DFT results

Task: estimate the DFT-PBE result for Mn$_2$Co$_3$Ni$_3$ (space group P$\bar{4}$m2).
Answer: formation energy -0.01 eV/atom

Task: estimate the DFT-PBE result for Al$_3$PAsSb (space group P3m1) (-1% [11$\bar{2}$0] uniaxial strain).
Answer: lowest optical phonon at the zone centre (negative if imaginary) 54.05 cm⁻¹

Q: What does DFT-PBEsol give for SnGe2Si3N8 (space group Pm) (+2.4% biaxial strain in the (001) plane)?
A: The mean in-plane stress, positive in tension is 5.901 GPa.

Q: What does DFT-PBE give for ZnRuP$_2$ (space group R3m) (+1.6% equibiaxial strain in (0001))?
A: The theoretical band gap is 0.00 eV.